Calculated properties

We ran GGA-PBEsol on tetragonal MgSb₂O₄ (space group P4₂/mbc) (temperature: 300) and found that its PBEsol phonon thermal conductivity in the c direction at 300 K from the Boltzmann transport equation is 3.07 W/mK.

When ZnGeO₃ ilmenite (temperature: 300) is calculated with GGA-PBEsol, the PBEsol phonon thermal conductivity in the c direction at 300 K from the Boltzmann transport equation is 6.22 W/mK.

When MgHg2CdTe4 (space group I-42m) (temperature: 300, grain: 20) is calculated with GGA-PBEsol, the PBEsol phonon thermal conductivity in the c direction at 300 K from the Boltzmann transport equation is 0.88 W/mK.

When B3 MgSe (temperature: 300) is calculated with GGA-PBEsol, the PBEsol phonon thermal conductivity in the c direction at 300 K from the Boltzmann transport equation is 18.25 W/mK.

When gamma-In₂Se₃ (space group P6₁) (temperature: 300) is calculated with GGA-PBEsol, the PBEsol phonon thermal conductivity in the c direction at 300 K from the Boltzmann transport equation is 1.09 W/mK. In experiments on In2Se3 (α1, hexagonal), the thermal conductivity is 1.05 W/(m K) (300 K, lattice part).

We ran GGA-PBEsol on CuBe2GaTe4 (space group I-42m) (temperature: 300) and found that its PBEsol phonon thermal conductivity in the c direction at 300 K from the Boltzmann transport equation is 18.87 W/mK.

We ran GGA-PBEsol on tetragonal Na₂ZnSiTe₄ (space group I4̄2m) (temperature: 300) and found that its PBEsol phonon thermal conductivity in the c direction at 300 K from the Boltzmann transport equation is 1.20 W/mK.

We ran GGA-PBEsol on ilmenite-type ZnTiO3 (space group R-3) (temperature: 300) and found that its PBEsol phonon thermal conductivity in the c direction at 300 K from the Boltzmann transport equation is 4.86 W/mK.

When cubic Mg₃NF₃ (space group Pm3̄m) (temperature: 300, grain: 20) is calculated with GGA-PBEsol, the PBEsol phonon thermal conductivity in the c direction at 300 K from the Boltzmann transport equation is 16.74 W/mK.

When langasite-type La₃Ga₅HfO₁₄ (temperature: 300) is calculated with GGA-PBEsol, the PBEsol phonon thermal conductivity in the c direction at 300 K from the Boltzmann transport equation is 1.46 W/mK.

We ran GGA-PBEsol on chalcopyrite MgSiAs₂ (space group I4̄2d) (temperature: 300) and found that its PBEsol phonon thermal conductivity in the c direction at 300 K from the Boltzmann transport equation is 10.83 W/mK.

We ran GGA-PBEsol on cubic PtSnSe (space group P2₁3) (temperature: 300, grain: 20) and found that its PBEsol phonon thermal conductivity in the c direction at 300 K from the Boltzmann transport equation is 12.63 W/mK.

We ran GGA-PBEsol on tetragonal MgAl₂Te₄ (space group I4̄) (temperature: 300) and found that its PBEsol phonon thermal conductivity in the c direction at 300 K from the Boltzmann transport equation is 3.96 W/mK.

We ran GGA-PBEsol on CaGa4O7 (space group C2/c) (temperature: 300) and found that its PBEsol phonon thermal conductivity in the c direction at 300 K from the Boltzmann transport equation is 7.31 W/mK.

We ran GGA-PBEsol on triclinic Na₃InO₃ (space group P1̄) (temperature: 300) and found that its PBEsol phonon thermal conductivity in the c direction at 300 K from the Boltzmann transport equation is 2.04 W/mK.

When trigonal Ti₂SnO₆ (space group P3̄1m) (temperature: 300, grain: 20) is calculated with GGA-PBEsol, the PBEsol phonon thermal conductivity in the c direction at 300 K from the Boltzmann transport equation is 6.82 W/mK.